CuCl(110), reaction Cu(CH3COO)* → Cu vacancy + Cu(CH3COO)(g) at a top Cu atom (originally bonded to 3 Cl), 1.60 nm² cell by r²SCAN+rVV10 (remark: not checked against measurements; the whole slab distorted, so it may not be the real surface) → desorption energy of the etch product 3.51 eV
MnCl₂(101̄4) facet, reaction Mn(py)* + 2 Cl* → Mn vacancy + MnCl2(py)(g) (py = pyridine) at a top Mn atom (originally bonded to 5 Cl), 1.58 nm² surface cell by RPBE//r²SCAN+rVV10 (remark: not checked against measurements) → desorption energy of the etch product 0.76 eV
the reaction P2* → 2 P* on Mo(321) by rev-vdW-DF2 (remark: this method missed its lab check; no saddle, as the path falls straight to the products) → energy of the proposed path's top above the adsorbed reactant 0.15 eV
hexafluorobutadiene adsorbed on fluorinated wurtzite ZnO(10-10), with 11.9 F per nm², associative (non-dissociative) adsorption at 0.75 nm⁻² by rev-vdW-DF2//r²SCAN+rVV10 (remark: not checked against measurements; the surface is metastable, as it has a lower form; a bond of the surface opens) → adsorption energy (negative if bound) -0.43 eV
wurtzite Al₀.₆₇Sc₀.₃₃N containing 8.33 at.% boron relative to total cations, biaxially strained (-2%) (0001) film, single Al₂₈Sc₁₆B₄N₄₈ SQS, coherent polarization reversal through the layered hexagonal phase by r2SCAN → spontaneous polarization (half the charge switched along c) 112.3 μC/cm²
OH-terminated a-MoO₃ (4.1 OH/nm²) as a model for molybdenum native oxide, tetrakis(dimethylamido)hafnium adsorbed on a full inhibitor layer of acetic acid (bound by AcOH + OH* → C2H3O2* + H2O; 4.1 per nm²), less one molecule per cell,, 1.46 nm² supercell by r²SCAN+rVV10 (remark: its electronic state is in doubt; one patch of a glass that a learned potential made; the reference layer relaxed to a lower form) → shortest distance from the molecule's Hf to an inhibitor's O 2.45 Å, shortest distance from the molecule's Hf to the surface's O 2.17 Å, height of the precursor's Hf above the undisturbed layer's top heavy atom 0.5 Å, net Bader charge of the adsorbed molecule 0.84 e
clean Si(111)-2×2 with adatoms, band of the Si-H stretch of SiH bonded to four Si (one mode per cell) at the reacting site after the step Si2H6(g) → Si2H5* + H* (at an adatom and the nearest rest atom (bare Si and bare Si)), cell area 1.5 nm² by PBEsol (remark: not checked against measurements; the product may have lower forms) → infrared intensity (per cell, field normal to the surface) 38 km/mol
cadmium(II) telluride (CdTe) (space group F4̄3m), (111) CTB, rotation twin, p = 10×10²⁰ cm⁻³ by LDA on r²SCAN geometries (remark: not checked against measurements) → fault energy 8.2 mJ/m²
two-atom system of uncharged Al and I in free space, state: lowest found, energy reference: free atoms by scalar-relativistic ωB97M-V (remark: not checked against measurements) → interaction energy (1.2 Å apart) 57.51 eV, interaction energy (1.3 Å apart) 39.80 eV, interaction energy (1.4 Å apart) 27.04 eV, interaction energy (1.5 Å apart) 17.73 eV, interaction energy (1.6 Å apart) 10.95 eV, interaction energy (1.8 Å apart) 2.650 eV
amorphous SiO₂ surface with an OH density of 4.1 nm⁻², reaction OH* + MeSO3H → O3SMe* + H2O (MeSO3H = methanesulfonic acid), 1.45 nm² supercell by ωB97M-V//r²SCAN+rVV10 with a CCSD(T) cluster correction (remark: not checked against measurements; one patch of a glass that a learned potential made; the slab has a lower form) → reaction energy (from the separated reactants to the adsorbed products) -0.86 eV, reaction energy (from the separated reactants to the separated products) -0.44 eV, desorption energy of the gaseous product 0.42 eV
ZnInGaO4 (space group R3m), interstitial Mg, ordered model, charge +2 by PBEsol → on-site force constant of Mg (softest direction) 8.9 eV/Å², on-site force constant of Mg (intermediate direction) 11.9 eV/Å², on-site force constant of Mg (stiffest direction) 11.9 eV/Å²
gaseous AlI by PBE0-D3(BJ) → Al-I distance (centre to ligand) 2.556 Å, intrinsic atomic orbital charge on the central Al 0.24 e, Bader charge on the central Al 0.77 e
Re(0001) with 5.7×10¹⁴ Cl/cm² on its terrace, etch step *ReCl4 + *Cl → ReCl5(g) (the Re is an adatom, and takes Cl from the terrace), 1.05 nm² surface cell by r²SCAN+rVV10 (remark: not checked against measurements; the open-shell product is less sure) → reaction energy (to the separated products) 4.62 eV
rutile GeO2 (space group P42/mnm), N on O's site, neutral, 1 unpaired electron, averaged over directions by HSE06 (partly with r²SCAN force constants) + T-matrix and Boltzmann transport (remark: the same calculation in r2SCAN missed its lab check; leaves out scattering by the defect's spin or reorientation) → lattice thermal conductivity at 300 K (1e17 defects/cm³) 52.5 W/(m K), lattice thermal conductivity at 300 K (1e18 defects/cm³) 52.4 W/(m K), lattice thermal conductivity at 300 K (1e19 defects/cm³) 52.3 W/(m K), lattice thermal conductivity at 300 K (1e20 defects/cm³) 51.2 W/(m K), lattice thermal conductivity at 300 K (1e21 defects/cm³) 43.8 W/(m K)
loss of one O atom from adsorbed OSiO to the Ni/Si-terminated NiSi(111) surface, leaving SiO* and O* by optB88-vdW//rev-vdW-DF2 (remark: the same calculation in rev-vdW-DF2 missed its lab check; the barrier may be too low, as DFT didn't follow the whole path) → activation barrier from the adsorbed reactant 0.45 eV
N on O's site in amorphous In-Ga-Zn oxide (In:Ga:Zn = 5:1:3), at an O site originally bonded to Zn at 1.90 Å, Zn at 2.10 Å, In at 2.11 Å, In at 2.15 Å by HSE06 (relaxed in HSE06) (remark: a learned potential made the glass; not checked against measurements, and a related check on crystals missed; one site in one model) → transition level above valence band (+1/-1) 1.54 eV